Computed values

Q: What does DFT-PBEsol give for aluminum orthoniobate (space group I-4m2) (I-4m2 symmetry prior to optimization)?
A: The lowest zone-center optical phonon frequency (negative if imaginary) is 168.9 cm^-1, the mean clamped-ion dielectric constant is 4.983, the polarization-averaged long-wavelength refractive index is 2.232 and the linear birefringence (e-ray index minus o-ray index) is -0.020.

Task: estimate the hybrid DFT (HSE06) result for Ca2ScAuO6 (space group Fm-3m).
Answer: lowest zone-center optical phonon frequency (negative if imaginary) -226.3 cm^-1

Task: estimate the DFT (r2SCAN) result for PbHfO3 (space group R-3).
Answer: lowest zone-center optical phonon frequency (negative if imaginary) 86.02 cm^-1

Task: estimate the hybrid DFT (HSE06) result for Cd3Zn2Te5 (space group R3m) (+3% uniaxial strain along [11-20]).
Answer: lowest zone-center optical phonon frequency (negative if imaginary) 23.48 cm^-1